{"formula": "YScN2 (yttrium scandium nitride)", "sg": "I41/amd, tetragonal", "case": "(110) face, 13.3 Å thick layer", "xc": "DFT (LDA)", "electron affinity χ [eV]": 3.0}
{"formula": "NbCoGe (niobium cobalt germanide)", "sg": "P63mc, hexagonal", "xc": "MACE-MPA-0 (machine-learned potential)", "elastic stiffness c44 [GPa]": 89.11, "νH": 0.340, "longitudinal wave speed cL in a polycrystal [km/s]": 6.016, "vt (polycrystal) [km/s]": 2.963, "Debye characteristic temperature from elastic data [K]": 405.0}
{"formula": "RuIn2BiO8", "sg": "Cmmm", "xc": "DFT-HSE06", "remark": "doubtful: a missing or small moment may come from starting with too little spin, or none", "average DOS within approximately ±0.4 eV of the Fermi level [states/eV per atom]": 0.005, "max. atomic spin moment ms [μB]": 0.664}
{"formula": "PbGeI4", "sg": "C2/m, monoclinic", "case": "2D slab, 4L", "xc": "rVV10", "remark": "doubtful", "reciprocal of the direction-averaged inverse hole effective mass [m_0]": 4.281}
{"formula": "(0001) intermetallic Ni3In surface", "sg": "P63/mmc, hexagonal", "case": "8.3 Å thick layer", "xc": "DFT-HSE06", "remark": "doubtful", "magnetic moment [μ_B/atom]": 0.6}
{"formula": "ZrReS4 (zirconium rhenium sulfide)", "case": "Nb on the Re site in a sheet, 1/6 substitution", "xc": "DFT-r2SCAN", "electron affinity χ [eV]": 5.7}
{"formula": "Mn2AlO6 (manganese aluminum oxide)", "case": "(10-10)-oriented slab, ~8 Å thick, indexed on the ordered crystal's axes, outermost Mn replaced by Zn", "xc": "DFT (LDA)", "remark": "doubtful: the run may have ended in a false, metastable or unconverged electronic or spin state", "average DOS within approximately ±0.2 eV of the Fermi level [states/eV per atom]": 0.998, "max. atomic spin moment ms [μB]": 0.000}
{"formula": "(10-10) intermetallic ScAl2 surface", "sg": "P63/mmc, hexagonal", "case": "13.8 Å thick layer", "xc": "PET-MAD-S 1.6 (machine-learned potential)", "surface energy σ [J/m2]": 1.4}
{"formula": "TiMo3S2Te6", "sg": "P3m1, trigonal", "case": "neutral missing S atom (site 1 of 2), 36-atom host supercell, chemical potentials taken from the elemental phases", "xc": "r2SCAN+rVV10", "remark": "doubtful: a reported test of magnetic order or of stability may not show what is said of it", "energy of formation [eV]": 3.2}
{"formula": "IrCu2", "sg": "P-3m1", "case": "(0001) surface, 18.8 Å film", "xc": "PET-OMat-S (machine-learned potential)", "surface energy σ [J/m2]": 1.8}
{"formula": "intermetallic V6IrAu", "sg": "Pm-3, cubic", "case": "neutral Au on the vanadium site, 32-atom host supercell, chemical potentials taken from the elemental phases", "xc": "DFT-HSE06", "remark": "doubtful: it includes the strain energy of another functional's geometry", "energy of formation [eV]": 1.1}
{"formula": "(101) intermetallic Sr2Cu surface", "sg": "I4/mmm, tetragonal", "case": "11.0 Å thick layer", "xc": "DFT-r2SCAN", "surface energy σ [J/m2]": 0.5}
{"formula": "Ba2LuScAu2Te6", "sg": "C2/m, monoclinic", "xc": "AM05", "me* [m_0]": 0.85}
{"formula": "(101) intermetallic Ti2Co surface", "sg": "I4/mmm, tetragonal", "case": "11.3 Å thick layer", "xc": "DFT-r2SCAN", "magnetic moment [μ_B/atom]": 0.2}
{"formula": "NiCu2Al", "sg": "I-4m2", "xc": "DFT-r2SCAN", "average DOS within approximately ±0.4 eV of the Fermi level [states/eV per atom]": 0.388}
{"formula": "BaAlSnH (barium aluminum tin hydride)", "sg": "P3m1, trigonal", "xc": "mTASK", "theoretical band gap [eV]": 1.4}